monoclinic HfSi$_{3}$O$_{8}$ (space group C2/m), N dopant on an O site (site 1 of 3), N doping level: 6.25% by LDA -> total magnetic moment per cell 1 μ_B, maximum site-projected spin moment 0.552 μ_B
rhombohedral Li$_{5}$NCl$_{2}$ (space group R$\bar{3}$m), Si dopant on a N site, 1/4 substitution by PBEsol (remark: doubtful: the moment doesn't fit the electron count, so bands are partly filled on this k-mesh) -> total magnetic moment per cell 0.560 μ_B, maximum site-projected spin moment 0.122 μ_B